DFT results

Compound, Case, Theory, Remark, Result
parallel bilayer of MgBr2 in AbC CaB stacking, "anion positions in capital letters, lowest atomic plane first", rev-vdW-DF2, not checked against measurements; sensitive to the choice of valence shells, energy relative to AbC AbC stacking 52.67 meV per unit cell; interlayer spacing between the facing atomic planes 3.825 Å
parallel bilayer of MgCl2 on HfS2 with its upper layer shifted 5/12 of the cell's long diagonal from AbC CaB stacking, "sites lettered from the bottom, anions upper-case, strained to a shared lattice, AbC AbC at 1/3", r2SCAN+rVV10, not checked against measurements, energy relative to AbC AbC stacking 7.29 meV per unit cell; interlayer spacing between the facing atomic planes 3.162 Å; electrostatic potential step (vacuum above minus below) 86.8 mV